First-principles data

PBE0-D3(BJ)//ωB97M-V gives the gas-phase reaction ZnI2 + H2O → ZnI(OH) + HI (remark: not checked against measurements; the saddle lies below the separated products; the barrier from the reactants' complex may be much higher) an enthalpy of activation at 298 K (one step, relative to separated reactants) of 85.3 kJ/mol.

ωB97M-V//ωB97X-D3(BJ) gives the gas-phase reaction SiCl(CH3)3 + B(OH)(OSiH3)2 → Si(CH3)3(OB(OSiH3)2) + HCl (second reactant: a molecular model of boron's hydroxyl; surface modeled: silica) (remark: not checked against measurements) a ΔH‡ (298 K, singlet path, vs. separated reactants) of 119.9 kJ/mol.